When a surface O atom (bonded to 2 Hf, and to Ti of the adsorbate; 0.2 Å below the adsorbate-free surface's top heavy atom) beside intact adsorbed TiCl4 on fluorinated monoclinic HfO2(001), with 7.6 bridging F per nm² (coverage 0.95 per nm²) is calculated with PBEsol ΔSCF on r²SCAN+rVV10 geometries (remark: its lab check passed, but had no case like this; one of several forms of this termination; the surface is metastable, as it has a lower form), the core-level O 1s binding energy (from the vacuum level of the adsorbate-free surface, calibrated to one measured line) is 536.68 eV and the core-level O 1s binding-energy shift (relative to the substrate's own line) is 0.17 eV.
When an O atom (in C2H6OSSb; bonded to C and Sb; accepting an H bond from O) of the adsorbed product of the step O-Sb(OEt)2* + H2S → O-Sb(OEt)(SH)* + EtOH (earlier: Sb(OEt)3 binds at O-H and loses OEt as EtOH) on hydroxylated α-cristobalite SiO2(101) (single silanols, 4.9 OH/nm²) (θ = 0.61 nm⁻²) is calculated with r²SCAN ΔSCF on r²SCAN+rVV10 geometries (remark: its lab check passed, but had no case like this; the product may have lower forms; less sure, as electrons probably drifted into a level that the hole pulls down), the core-level O 1s binding energy (from the vacuum level of the adsorbate-free surface, calibrated to one measured line) is 537.28 eV, the core-level O 1s binding-energy shift (relative to the substrate's own line) is -0.70 eV and the final-state (screening) part of the O 1s shift (relative to the substrate's own line) is -0.74 eV.